DFT results

- wurtzite AlN, pair made of a B-on-Al substitution and a Ca-on-Al substitution, charge 0, spin 1/2, about Cs symmetry, nucleus: Al with 4 N at 1.87 to 1.92 Å, 1.92 Å from the atom with the most spin: DD-PBE0 on HSE06 geometries (remark: the isotropic part lacks core polarization) isotropic ²⁷Al HFCC -24.5 MHz, axial part b of the aluminum-27 hyperfine interaction (A∥ = A_iso + 2b) 1.11 MHz